[PBEsol+DMFT] infinite-layer SrCuO2 (P4/mmm), shear strain of +6.75% between the [110] and [001] directions: largest paramagnetic-state d-shell local moment at long times = 0.164 μ_B, largest unscreened (instantaneous) d-shell local moment = 0.749 μ_B, m*/m_band = 1.591
[HSE] TlAlPAs (Cm), with the lattice vectors of InAlPAs: calculated E_g = 1.0 eV
[CAM-B3LYP] LaBi2O4Br (P4/mmm): min. optical phonon freq. at Γ (imag. as negative) = 46.25 cm⁻¹
[GGA-PBEsol] CaSn2Sb (P4/mmm): electronic density of states near the Fermi level (within about 0.2 eV) = 0.507 states/eV per atom
[GGA-PBEsol] Ga2Te5 (I4/m) (remark: doubtful): relative permittivity ε_r (electronic contribution, averaged over directions) = 17.40, static refractive index n(0) averaged over directions = 4.171
[r²SCAN] Y3ScO6 (R-3), +2% uniaxial strain along [11-20] (remark: without LO-TO splitting): top zone-centre optical mode = 626 cm⁻¹
[PET-OMat-S (machine-learned potential)] Pt7Zn (Fm-3m): longitudinal wave velocity of the polycrystalline aggregate = 3.834 km s⁻¹, polycrystalline transverse sound velocity = 1.642 km s⁻¹, Debye characteristic temperature from elastic data = 222.1 K
[vdW-DF3-opt2] CsKMgSe2 (I-4m2): heat of formation = -1.0 eV per atom